Computed values

formula, case, theory, remark, result
a-InGaZnO₄ (cooling rate 3 K/ps), "Ga atom (bonded to 4 O; 2.59 Å from the defect) at interstitial H (charge -1; as a hydroxyl; nearest metals Zn at 2.2 Å, In at 2.6 Å, Ga at 2.6 Å, In at 2.7 Å and In at 2.8 Å)", r2SCAN, "such values missed their lab check; a learned potential made the glass; metals trap two of the electrons, and in HSE06 such forms are almost never as stable as charge +1; includes a lasting rearrangement of the glass", quadrupole coupling C_Q of ⁷¹Ga 13.3 MHz; field-gradient asymmetry η 0.83
Ga₂O₃ in the amorphous phase, "Ga atom (bonded to 6 O; 3.83 Å from the defect) at an O vacancy (charge +2; the missing O was bonded to 4 Ga; nearest metals Ga at 2.1 Å, Ga at 2.2 Å, Ga at 2.3 Å, Ga at 2.4 Å and Ga at 3.3 Å)", LAK on r2SCAN geometries, such values missed their lab check; a learned potential made the glass, quadrupole coupling C_Q of ⁷¹Ga -15.0 MHz
amorphous Ga-Zn oxide (Ga:Zn = 5:1), "Ga atom (bonded to 5 O at 1.89 to 1.97 Å) (the higher in coupling of 2 such), defect-free, quenched sample 1", LAK on r2SCAN geometries, such values missed their lab check; a learned potential made the glass, quadrupole coupling C_Q of ⁷¹Ga 13.6 MHz
amorphous indium gallium zinc oxide with an atomic ratio of In:Ga:Zn = 1:2:1, "Ga atom (bonded to 4 O; 3.67 Å from the defect) at interstitial H (charge +1; as a hydroxyl; nearest metals Zn at 2.5 Å, Zn at 2.5 Å, Zn at 2.5 Å, Ga at 3.2 Å and Ga at 3.2 Å)", HSE06 on r2SCAN geometries, "such values missed their lab check; a learned potential made the glass; the sign means little, as η is near 1", quadrupole coupling C_Q of ⁷¹Ga 13.1 MHz
amorphous indium gallium zinc oxide with an atomic ratio of In:Ga:Zn = 2:2:1, "Ga atom (bonded to 4 O at 1.81 to 1.89 Å), non-defective cell, melt-quench realization 4", HSE06 on r2SCAN geometries, such values missed their lab check; a learned potential made the glass, quadrupole coupling C_Q of ⁷¹Ga 19.3 MHz
amorphous In-Ga-Zn oxide (In:Ga:Zn = 2:1:1), "Ga atom (bonded to 4 O; 2.80 Å from the defect) at an O vacancy holding two H (charge +2; as one H on metal and a hydroxyl; the missing O was bonded to 2 In and 2 Zn; nearest metals Zn at 1.9 Å, In at 2.2 Å, In at 2.2 Å, Zn at 2.6 Å and Zn at 3.5 Å)", HSE06 on r2SCAN geometries, such values missed their lab check; a learned potential made the glass, quadrupole coupling C_Q of ⁷¹Ga -21.2 MHz
a-GaZnO (Ga:Zn = 1:5), "Ga atom (bonded to 4 O at 1.78 to 1.96 Å), non-defective cell, melt-quench realization 1", r2SCAN with semicore states, such values missed their lab check; a learned potential made the glass, quadrupole coupling C_Q of ⁷¹Ga 30.6 MHz
amorphous In-Ga-Zn oxide (In:Ga:Zn = 1:1:2), "Ga atom (bonded to 4 O at 1.80 to 1.92 Å), defect-free, quenched sample 4", r2SCAN, such values missed their lab check; a learned potential made the glass, quadrupole coupling C_Q of ⁷¹Ga 17.2 MHz; field-gradient asymmetry η 0.70